Computed values

Calculations on neutral Ti on the Hf site (Ti_{Hf}) in HfTi2 in P-3m1, trigonal (24-atom supercell, Ti-rich conditions) with AM05 (remark: doubtful: it includes the strain energy of another functional's geometry) yield a formation energy E_f of 0.07 eV. Calculations on neutral W on the Ge site (W_{Ge}) in ordered W0.5Mo0.5Ge0.5Si1.5 in Amm2, orthorhombic (vs. pure elements, 36 atoms/cell) with DFT (r2SCAN) yield a formation energy E_f of 3.21 eV. Calculations on a neutral Bi interstitial (Bi_{i}) in Al5Sb4Bi in I-4m2, tetragonal (vs. pure elements, 50 atoms/cell) with PET-OMat-S (machine-learned potential) yield a formation energy E_f of 2.77 eV. Calculations on a neutral Si-on-C antisite (next to 3 Si and 1 Ti) in TiSiC2 in P63mc (32-atom cell, from the pure elements) with DFT-PBEsol yield a formation energy E_f of 2.51 eV. Calculations on a neutral Zn-site vacancy (V_{Zn}) in B2 AuZn (32-atom supercell, Au-rich conditions) with DFT (r2SCAN) (remark: doubtful: it includes the strain energy of another functional's geometry) yield a formation energy E_f of 0.22 eV. With DFT (r2SCAN), we obtain for a neutral O-site vacancy (V_{O}) (site 4 of 4) in HfWO5 in Pmma, orthorhombic (vs. pure elements, 28 atoms/cell) (remark: doubtful: it includes the strain energy of another functional's geometry) a formation energy E_f of 5.34 eV. With DFT-PBE, we obtain for a neutral Al-on-Ag antisite (site 2 of 2) in Ag2AlGaSe4 in I-4 (40-atom cell, from the pure elements) (remark: doubtful) a formation energy E_f of 1.23 eV. With DFT-PBE, we obtain for a neutral Mo vacancy (site 3 of 3) in WMo3S8 in Pmm2 (24-atom cell, from the pure elements) (remark: doubtful: it includes the strain energy of another functional's geometry) a formation energy E_f of 6.61 eV. With DFT (LDA), we obtain for a neutral Te vacancy (next to 3 Mo) in WMoTe4 in P-6m2 (24-atom cell, from the pure elements) (remark: doubtful: it includes the strain energy of another functional's geometry) a formation energy E_f of 3.24 eV. Calculations on neutral H in an interstitial position (H_{i}) in ordered Mg0.5Zn0.5Se in R-3m, rhombohedral (vs. pure elements, 28 atoms/cell) with MACE-MPA-0+D3(BJ) (machine-learned potential) yield a formation energy E_f of 0.97 eV. With PBE+D3, we obtain for neutral O in an interstitial position (O_{i}) in ordered Sn0.75Si0.25C in P-43m, cubic (vs. pure elements, 32 atoms/cell) (remark: doubtful: it includes the strain energy of another functional's geometry) a formation energy E_f of -0.88 eV. Calculations on neutral C in an interstitial position (C_{i}) in fcc silver (vs. pure elements, 27 atoms/cell) with PET-OMAD-S (machine-learned potential) yield a formation energy E_f of 4.10 eV. With DFT-PBE, we obtain for a neutral Mn-site vacancy (V_{Mn}) in L12 MnNi3 (32-atom supercell, Ni-rich conditions) a formation energy E_f of 1.75 eV. With PET-OMat-S (machine-learned potential), we obtain for a neutral Te vacancy (3-fold site) in SnSb2Te4 in R-3m (28-atom cell, from the pure elements) (remark: doubtful: it includes the strain energy of another functional's geometry) a formation energy E_f of 1.26 eV. With PET-OMAD-S (machine-learned potential), we obtain for a neutral Tl vacancy in Li3TlTe3 in Pm-3m (28-atom cell, from the pure elements) a formation energy E_f of 1.41 eV. Calculations on a neutral O-site vacancy (V_{O}) (6-fold site) in BaPbZr2O6 in Amm2, orthorhombic (vs. pure elements, 30 atoms/cell) with DFT-PBE yield a formation energy E_f of 6.27 eV.